Calculated properties

1. ordered Ba1.5Sr0.5Cu (No. 12): r2SCAN+rVV10 net magnetic moment μ 0.04 μ_B/atom
2. GaNb4Te8 (R3m): r2SCAN+rVV10 net magnetic moment μ 0.08 μ_B/atom